Simulation summary

* CaFeOS [P63mc]: r2SCAN electron band mass 1.20 m₀
* PbGeTe2 [R-3m]: r2SCAN+rVV10 electron band mass 0.11 m₀
* NbLiKBr$_6$ [C2/c, #15]: r2SCAN+rVV10 electron band mass 6.30 m₀
* spinel magnesium scandium sulfide: r2SCAN electron band mass 0.69 m₀
* CoP$_2$O$_7$ [P$\bar{1}$, #2]: r2SCAN+U electron band mass 13.00 m₀
* PuTm$_2$Rb$_2$S$_6$ [C2/m, #12]: r2SCAN+rVV10 electron band mass 40.00 m₀
* N$_2$H$_{10}$P$_2$O$_8$ [P2$_1$/c, #14]: r2SCAN+rVV10 electron band mass 0.73 m₀
* VMgTeO$_6$ [P$\bar{3}$1c, #163]: r2SCAN electron band mass 3.30 m₀
* Fe$_7$O$_{20}$P$_4$ [P$\bar{1}$, #2]: r2SCAN+U electron band mass 2.80 m₀
* C$_5$HBrClN$_3$S [P2$_1$/c, #14]: r2SCAN+rVV10 electron band mass 7.10 m₀
* NbNa$_2$CsO$_4$ [I$\bar{4}$2m, #121]: r2SCAN electron band mass 0.63 m₀
* SnGaRbF$_6$ [P3, #143]: r2SCAN electron band mass 0.90 m₀
* Rb2TlSbO4 [I-4]: r2SCAN electron band mass 2.20 m₀
* GaTb$_4$SbS$_9$ [Aea2, #41]: r2SCAN electron band mass 2.80 m₀
* In5S4 [Pa-3]: r2SCAN+rVV10 electron band mass 5.80 m₀
* BaSrCa2Sb2O [I4mm]: r2SCAN+rVV10 electron band mass 0.23 m₀